DFT results

rev-vdW-DF2 gives Al(Me-amd)I2 adsorbed on Al/Cu-terminated θ-CuAl2(101) (Me-amd: N,N'-dimethylacetamidinate) a ΔE_ZPE,ads of 0.03 eV, an adsorbate net charge from Bader charge analysis of -0.34 e, a ΔΦ upon adsorption (1 adsorbate per 1.41 nm²) of -0.35 eV and a highest harmonic vibrational frequency of the adsorbate of 3083 1/cm.
rev-vdW-DF2 gives the Si-terminated HfSi(210) slab with HBr adsorbed (bulk axes b < c < a) a ΔE_ZPE,ads of 0.04 eV, an adsorbate net charge from Bader charge analysis of -0.03 e, a ΔΦ upon adsorption (1 adsorbate per 1.07 nm²) of -0.43 eV and a highest harmonic vibrational frequency of the adsorbate of 2291 1/cm.